{"formula": "baddeleyite-type hafnium oxide", "case": "niobium substituting for hafnium next to a hydrogen interstitial, charge state -1, C1 symmetry", "xc": "RPBE at r2SCAN's lattice", "bond length H-Nb (at the defect) [Å]": 1.788}